DFT results

crystal	system	theory	remark	result
O-site vacancy in amorphous quaternary In–Ga–Zn–O, In:Ga:Zn = 2:1:2	model 2 (161 atoms/cell)	HSE06 + transition-state theory with r²SCAN prefactors	a learned potential made the glass; not checked against measurements	log10 of the defect diffusion coefficient in cm²/s for charge state +2 at 100 °C -19.8; log10 of the defect diffusion coefficient in cm²/s for charge state +2 at 200 °C -15.9; log10 of the defect diffusion coefficient in cm²/s for charge state +2 at 300 °C -13.3; log10 of the defect diffusion coefficient in cm²/s for charge state +2 at 400 °C -11.6
O-site vacancy in amorphous quaternary In–Ga–Zn–O, In:Ga:Zn = 1:3:2	model 3 (168 atoms/cell)	DD-PBE0 + transition-state theory with r²SCAN prefactors	a learned potential made the glass; not checked against measurements; the highest saddle's energy is only estimated	log10 of the defect diffusion coefficient in cm²/s for charge state +2 at 100 °C -18.8; log10 of the defect diffusion coefficient in cm²/s for charge state +2 at 200 °C -15.0; log10 of the defect diffusion coefficient in cm²/s for charge state +2 at 300 °C -12.7; log10 of the defect diffusion coefficient in cm²/s for charge state +2 at 400 °C -11.1
H interstitial in an amorphous Ga-Zn mixed oxide (Ga:Zn = 1:1 by moles of metal)	model 5 (162 atoms/cell)	DD-PBE0 + transition-state theory with r²SCAN prefactors	a learned potential made the glass; the activation energy is too high, to judge by measurements	log10 D (cm²/s) at 100 °C, E$_F$ at the CBM, with trapping in charge state -1 -26.8; log10 D (cm²/s) at 200 °C, E$_F$ at the CBM, with trapping in charge state -1 -21.2; log10 D (cm²/s) at 300 °C, E$_F$ at the CBM, with trapping in charge state -1 -17.6; log10 D (cm²/s) at 400 °C, E$_F$ at the CBM, with trapping in charge state -1 -15.0
O-site vacancy in amorphous quaternary In–Ga–Zn–O, In:Ga:Zn = 1:2:1	model 7 (171 atoms/cell)	DD-PBE0 + transition-state theory with r²SCAN prefactors	a learned potential made the glass; not checked against measurements	log10 D (cm²/s) at 100 °C, E$_F$ at the CBM, with trapping in charge state 0 -33.9; log10 D (cm²/s) at 200 °C, E$_F$ at the CBM, with trapping in charge state 0 -26.8; log10 D (cm²/s) at 300 °C, E$_F$ at the CBM, with trapping in charge state 0 -22.2; log10 D (cm²/s) at 400 °C, E$_F$ at the CBM, with trapping in charge state 0 -19.0
H_i defect in amorphous In-Ga-Zn oxide, cation ratio In:Ga:Zn = 2:3:1	model 1 (174 atoms/cell)	HSE06 + transition-state theory with r²SCAN prefactors	a learned potential made the glass; the activation energy is too high, to judge by measurements	log10 of the defect diffusion coefficient in cm²/s for charge state +1 at 100 °C -18.0; log10 of the defect diffusion coefficient in cm²/s for charge state +1 at 200 °C -14.4; log10 of the defect diffusion coefficient in cm²/s for charge state +1 at 300 °C -12.0; log10 of the defect diffusion coefficient in cm²/s for charge state +1 at 400 °C -10.4
an O vacancy in amorphous InGaZnO4 of low density (5.53 g/cm³)	168-atom sample no. 7	HISS + transition-state theory with r²SCAN prefactors	a learned potential made the glass; not checked against measurements; the highest saddle's energy is only estimated	log10 D (cm²/s) at 100 °C, E$_F$ at the CBM, with trapping in charge state 0 -30.8; log10 D (cm²/s) at 200 °C, E$_F$ at the CBM, with trapping in charge state 0 -24.4; log10 D (cm²/s) at 300 °C, E$_F$ at the CBM, with trapping in charge state 0 -20.3; log10 D (cm²/s) at 400 °C, E$_F$ at the CBM, with trapping in charge state 0 -17.3
O-site vacancy in amorphous quaternary In–Ga–Zn–O, In:Ga:Zn = 4:2:3	model 1 (168 atoms/cell)	DD-PBE0 + transition-state theory with r²SCAN prefactors	a learned potential made the glass; not checked against measurements	log10 D (cm²/s) at 400 °C, E$_F$ at the CBM, with trapping in charge state 0 -12.3
H interstitial in an amorphous Ga-Zn mixed oxide (Ga:Zn = 1:5 by moles of metal)	model 4 (150 atoms/cell)	HSE06 + transition-state theory with r²SCAN prefactors	a learned potential made the glass; the activation energy is too high, to judge by measurements	log10 of the defect diffusion coefficient in cm²/s for charge state +1 at 100 °C -15.5; log10 of the defect diffusion coefficient in cm²/s for charge state +1 at 200 °C -12.6; log10 of the defect diffusion coefficient in cm²/s for charge state +1 at 300 °C -10.6; log10 of the defect diffusion coefficient in cm²/s for charge state +1 at 400 °C -9.3